DFT results

Co₂NbSi (Cmcm, no. 63) was studied in r²SCAN, where its calculated density equals 7.93 g/cc, its E_compound − E_competing phases equals 107 meV/atom, its cohesive energy per atom equals 5.55 eV atom⁻¹ and its D(EF) equals 0.40 per eV per atom.

Ti₂Ru₂Si (R3m, no. 160) was studied in r²SCAN, where its calculated density equals 7.80 g/cc, its E_compound − E_competing phases equals 105 meV/atom, its cohesive energy per atom equals 6.12 eV atom⁻¹ and its D(EF) equals 0.30 per eV per atom.